Formula  Symmetry  Method  Result
CuSbSe  Pnma  r²SCAN  permittivity at 633 nm (ε1) 11; permittivity at 633 nm (ε2) 11
Cu(AsF6)2  P-1  r2SCAN+rVV10  nearest neighbours (As–F) 1.68 Å; nearest neighbours (Cu–F) 1.92 Å